Computed values

According to DFT (r2SCAN), a Hf_Al-N_O pair in α-aluminum oxide (charge state 0) (remark: such values missed their lab check) has an initial-state O 1s binding-energy shift from the perfect crystal (one atom 3.2 Å from the defect's centre, the lower in value of 2 sorts there) of -0.15 eV, an initial-state O 1s binding-energy shift from the perfect crystal (one atom 3.2 Å from the defect's centre, the higher in value of 2 sorts there) of -0.04 eV, an initial-state O 1s binding-energy shift from the perfect crystal (one atom 3.6 Å from the defect's centre) of 0.02 eV, an initial-state O 1s binding-energy shift from the perfect crystal (one atom 3.7 Å from the defect's centre) of -0.19 eV and an initial-state O 1s binding-energy shift from the perfect crystal (one atom 5.6 Å from the defect's centre) of 0.13 eV.

According to DFT (r2SCAN), interstitial W in monoclinic HfO2 (P21/c) (charge +4) (remark: such values missed their lab check; the ground state's spin is unsure) has an initial-state O 1s binding-energy shift from the perfect crystal (one atom 2.3 Å from the defect's centre) of 1.52 eV, an initial-state O 1s binding-energy shift from the perfect crystal (one atom 3.3 Å from the defect's centre) of 0.67 eV, an initial-state O 1s binding-energy shift from the perfect crystal (one atom 3.4 Å from the defect's centre) of 0.74 eV and an initial-state O 1s binding-energy shift from the perfect crystal (one atom 4.0 Å from the defect's centre) of 1.02 eV.

At the DFT (r2SCAN) level, an Y_Sn-Y_Sn pair in alpha-stannous oxide (charge state 0) (remark: such values missed their lab check) shows an initial-state O 1s binding-energy shift from the perfect crystal (one atom 0.9 Å from the defect's centre) of -0.99 eV, an initial-state O 1s binding-energy shift from the perfect crystal (one atom 2.1 Å from the defect's centre) of -0.10 eV, an initial-state O 1s binding-energy shift from the perfect crystal (one atom 3.1 Å from the defect's centre) of -0.11 eV, an initial-state O 1s binding-energy shift from the perfect crystal (one atom 3.3 Å from the defect's centre) of -0.13 eV, an initial-state O 1s binding-energy shift from the perfect crystal (one atom 3.4 Å from the defect's centre) of -0.26 eV and an initial-state O 1s binding-energy shift from the perfect crystal (mean over 2 atoms 4.2 Å from the defect's centre, the lower in value of 2 sorts there) of -0.15 eV.

According to DFT (r2SCAN), Cl on O's site next to Ta on Zr's site in monoclinic ZrO2 (P21/c) (charge -2, on the O site with 3 Zr at 2.05 to 2.16 Å) (remark: such values missed their lab check) has an initial-state O 1s binding-energy shift from the perfect crystal (one atom 2.1 Å from the defect's centre, the lower in value of 2 sorts there) of -0.40 eV, an initial-state O 1s binding-energy shift from the perfect crystal (one atom 2.1 Å from the defect's centre, the higher in value of 2 sorts there) of -0.16 eV, an initial-state O 1s binding-energy shift from the perfect crystal (one atom 2.4 Å from the defect's centre) of -0.06 eV, an initial-state O 1s binding-energy shift from the perfect crystal (one atom 2.6 Å from the defect's centre) of -0.77 eV, an initial-state O 1s binding-energy shift from the perfect crystal (one atom 2.8 Å from the defect's centre) of -0.24 eV and an initial-state O 1s binding-energy shift from the perfect crystal (one atom 3.3 Å from the defect's centre) of -0.20 eV.